low-density amorphous InGaZnO4 (5.24 g/cm³), H atom (neighbours Zn at 1.63 Å (which has 3 O), Zn at 2.13 Å (4 O), In at 2.21 Å (4 O); nearest O at 2.75 and 3.02 Å) at an O vacancy holding two H (charge +2; as one H on metal and a hydroxyl; the missing O was bonded to 2 In and 2 Zn; nearest metals Zn at 1.9 Å, Zn at 2.0 Å, In at 2.3 Å, In at 2.7 Å and Ga at 3.5 Å) by DFT-r2SCAN (remark: such values missed their lab check, which had only other elements; a learned potential made the glass) => ²H QCC (C_Q) 0.056 MHz, quadrupolar asymmetry 0.34
amorphous oxide of In and Ga in the atomic ratio 2:1, H atom (neighbours In at 1.89 Å (which has 5 O), In at 1.96 Å (5 O); nearest O at 2.48 and 2.60 Å) at an O vacancy holding two H (charge +2; as one H on metal and a hydroxyl; the missing O was bonded to 3 In and 1 Ga; nearest metals In at 2.1 Å, Ga at 2.1 Å, In at 2.4 Å, In at 2.6 Å and In at 3.3 Å) by DFT-r2SCAN (remark: such values missed their lab check, which had only other elements; a learned potential made the glass) => ²H QCC (C_Q) 0.039 MHz, quadrupolar asymmetry 0.85
amorphous oxide of In and Ga in the atomic ratio 3:1, H atom (neighbours Ga at 1.54 Å (which has 3 O), In at 1.94 Å (5 O); nearest O at 2.50 and 2.62 Å; H at 2.02 Å) at an O vacancy holding two H (charge 0; as two H on metals; the missing O was bonded to 1 In and 2 Ga; nearest metals Ga at 1.9 Å, Ga at 2.0 Å, In at 2.3 Å, In at 3.2 Å and Ga at 3.2 Å) by LAK on r2SCAN geometries (remark: such values missed their lab check, which had only other elements; a learned potential made the glass) => ²H QCC (C_Q) 0.110 MHz, quadrupolar asymmetry 0.07
amorphous In-Ga-Zn-O (In:Ga:Zn = 2:1:2), H atom (of a hydroxyl; nearest O at 0.987 and 1.73 Å; its O has In at 2.12 Å (which has 6 O), In at 2.20 Å (5 O), Zn at 2.27 Å (5 O)) at interstitial H (charge -1; as a hydroxyl; nearest metals Zn at 2.6 Å, In at 2.7 Å, In at 2.7 Å, In at 2.8 Å and Zn at 3.0 Å) by LAK on r2SCAN geometries (remark: such values missed their lab check, which had only other elements; a learned potential made the glass; metals trap two of the electrons, and in HSE06 such forms are almost never as stable as charge +1; includes a lasting rearrangement of the glass) => ²H QCC (C_Q) 0.221 MHz, quadrupolar asymmetry 0.05